Simulation summary

We ran DFT-PBEsol on a sheet of Pb4S3O (remark: doubtful: the cell and its end members may not have kept one structure) and found that its energy of mixing from PbO and PbS as such sheets is 105.5 meV/atom.